Calculated properties

Q: What does PBEsol give for Na₆AsPS₈ (space group Pm) (uniaxial [001] strain of -1%)?
A: The energy relative to the unstrained cell is 0.120 meV/atom and the uniaxial stress, positive in tension is -0.138 GPa.

Q: What does MS-B86bl give for In₆AlP₅Sb₂ (space group R3m) (+2.4% equibiaxial strain in (0001))?
A: The energy relative to the unstrained cell is 11.26 meV/atom and the mean in-plane stress, positive in tension is 2.591 GPa.

Q: What does PET-OMat-S (machine-learned potential) give for CoPtNi2Si5 (space group Imm2) (+3% biaxial strain in the (001) plane)?
A: The energy relative to the unstrained cell is 8.319 meV/atom and the mean in-plane stress, positive in tension is 3.300 GPa.

Task: estimate the PET-OMAD-S (machine-learned potential) result for Ga₃Al₅PAs₇ (space group Pm) (uniaxial [001] strain of -1.6%).
Answer: energy relative to the unstrained cell 2.021 meV/atom and uniaxial stress, positive in tension -1.809 GPa

Q: What does HSE06 give for manganese aluminum (MnAl) (space group Pm3̄m) (+0.8% equibiaxial strain in (001)) (remark: doubtful)?
A: The energy relative to the unstrained cell is -0.115 meV/atom and the mean in-plane stress, positive in tension is 0.403 GPa.

Task: estimate the PET-OMat-S (machine-learned potential) result for NbCo₂ (space group P6₃/mmc) (+0.8% equibiaxial strain in (0001)).
Answer: energy relative to the unstrained cell 1.998 meV/atom and mean in-plane stress, positive in tension 3.078 GPa

Task: estimate the SevenNet-l3i5 (machine-learned potential) result for lanthanum ferrite (LaFeO₃) (space group Imma) (-1.6% equibiaxial strain in (001)).
Answer: energy relative to the unstrained cell 5.005 meV/atom and mean in-plane stress, positive in tension -3.989 GPa

Q: What does r2SCAN give for ordered Sr₀.₇₅Ca₀.₂₅Se (space group Pm3̄m) (strained +3.38% in shear between [110] and [001])?
A: The energy relative to the unstrained cell is 2.539 meV/atom and the shear stress is 0.811 GPa.

Task: estimate the PBEsol result for InGaO₃ (space group P6₁) (uniaxial [0001] strain of -3%).
Answer: energy relative to the unstrained cell 3.382 meV/atom and uniaxial stress, positive in tension -2.089 GPa

Task: estimate the rVV10 result for C₁₃H₆Cl₂N₃O₂ (space group P2₁/c) (-4.5% equibiaxial strain in (001)).
Answer: energy relative to the unstrained cell 3.921 meV/atom and mean in-plane stress, positive in tension -1.298 GPa

Task: estimate the r²SCAN+SOC result for beryllium telluride (BeTe) (space group F4̄3m) (strained +6.75% in shear between [110] and [001]).
Answer: energy relative to the unstrained cell 16.79 meV/atom and shear stress 3.518 GPa

Task: estimate the SevenNet-0 (machine-learned potential) result for Ti₅Nb (space group Amm2) (ε = -3% along [001], all other strain components zero) (remark: doubtful).
Answer: energy relative to the unstrained cell 6.327 meV/atom and uniaxial stress, positive in tension -3.961 GPa